Calculated properties

tetragonal TlCl₂ (thallium chloride) in I4₁/a, No. 88 was studied in r2SCAN+rVV10, where its shear modulus μ equals 5 GPa and its Young's modulus equals 14 GPa.

Within r²SCAN, tetragonal NdCoGe₃ (neodymium cobalt germanide) in I4mm, No. 107 is found to have a shear modulus μ of 58 GPa and a Young's modulus of 146 GPa.

monoclinic TlV₄O₁₀ (thallium vanadium oxide) in C2/m, No. 12 was studied in r2SCAN+U, where its shear modulus μ equals 31 GPa and its Young's modulus equals 81 GPa.

monoclinic SrTi(PO₄)₂ in C2/c, No. 15 was studied in r2SCAN+rVV10, where its shear modulus μ equals 51 GPa and its Young's modulus equals 127 GPa.

BaAl2Si2 in Pnma was studied in r²SCAN, where its shear modulus μ equals 41 GPa and its Young's modulus equals 101 GPa.

tetragonal Sc-Mn-Al compound Sc₁₆MnAl₄₇ in I4/mmm, No. 139 was studied in GGA-PBEsol, where its shear modulus μ equals 75 GPa and its Young's modulus equals 177 GPa.

Within r2SCAN+rVV10, cubic Sc₃Zn₃N (scandium zinc nitride) in Fd-3m, No. 227 is found to have a shear modulus μ of 87 GPa and a Young's modulus of 208 GPa.

tetragonal GaVO₄ (gallium vanadium oxide) in I-4, No. 82 was studied in r²SCAN, where its shear modulus μ equals 10 GPa and its Young's modulus equals 22 GPa.